{"compound": "alpha-quartz GeO₂", "system": "missing Ge atom (V_{Ge}), charge -1, spin 1/2, about C1 symmetry, nucleus: Ge with 4 O at 1.73 to 1.74 Å, 4.42 Å from the atom with the most spin", "method": "DFT-HSE06", "remark": "this charge is never the stable one; the isotropic part lacks core polarization", "⁷³Ge hyperfine principal value A_1 (ordered by increasing magnitude) [MHz]": 0.81, "⁷³Ge principal hyperfine coupling constant of intermediate magnitude [MHz]": 0.84, "⁷³Ge principal hyperfine coupling constant (largest in magnitude) [MHz]": 0.92}
{"compound": "alpha-quartz SiO2", "space_group": "P3221", "system": "Ge on Si's site next to Ge on Si's site, charge -1, spin 1/2, about C1 symmetry, nucleus: Ge with 4 O at 1.79 to 1.92 Å, part of the defect and with the most spin", "method": "DFT-HSE06", "remark": "this charge is never the stable one; the isotropic part lacks core polarization", "⁷³Ge hyperfine principal value A_1 (ordered by increasing magnitude) [MHz]": -613, "⁷³Ge principal hyperfine coupling constant of intermediate magnitude [MHz]": -617, "⁷³Ge principal hyperfine coupling constant (largest in magnitude) [MHz]": -650}
{"compound": "zinc-blende Si₀.₅Ge₀.₅", "space_group": "F4̄3m, No. 216", "system": "missing Si atom neighboring a H interstitial (V_{Si}–Hᵢ), an ordered alloy, charge 0, spin 1/2, about Cs symmetry, nucleus: Ge with 3 Si at 2.40 to 2.50 Å and 1 H at 2.75 Å, 3.71 Å from the atom with the most spin, mean of 2 alike", "method": "DFT-HSE06", "remark": "rough, as it's sensitive to the k-mesh; the isotropic part lacks core polarization", "⁷³Ge hyperfine principal value A_1 (ordered by increasing magnitude) [MHz]": -20.8, "⁷³Ge principal hyperfine coupling constant of intermediate magnitude [MHz]": -21.5, "⁷³Ge principal hyperfine coupling constant (largest in magnitude) [MHz]": -25.2}
{"compound": "diamond-cubic Ge", "system": "divacancy (V_{Ge}–V_{Ge}), at the measured lattice, charge -3, spin 1/2, about C1 symmetry, nucleus: Ge with 3 Ge at 2.49 to 2.52 Å, with the most spin", "method": "DFT-HSE06", "remark": "probably depends on the cell's size; sensitive to the k-mesh; rough, as it's sensitive to the k-mesh; the isotropic part lacks core polarization", "⁷³Ge hyperfine principal value A_1 (ordered by increasing magnitude) [MHz]": -215, "⁷³Ge principal hyperfine coupling constant of intermediate magnitude [MHz]": -216, "⁷³Ge principal hyperfine coupling constant (largest in magnitude) [MHz]": -239}
{"compound": "c-Si", "system": "substitutional Ge neighboring substitutional Zn (Ge_{Si}–Zn_{Si}), charge -1, spin 1/2, about Cs symmetry, nucleus: Ge with 3 Si at 2.38 to 2.39 Å and 1 Zn at 2.55 Å, part of the defect and with the most spin", "method": "DFT-HSE06", "remark": "sensitive to the k-mesh; the isotropic part lacks core polarization", "⁷³Ge hyperfine principal value A_1 (ordered by increasing magnitude) [MHz]": -37.5, "⁷³Ge principal hyperfine coupling constant of intermediate magnitude [MHz]": -37.6, "⁷³Ge principal hyperfine coupling constant (largest in magnitude) [MHz]": -92.7}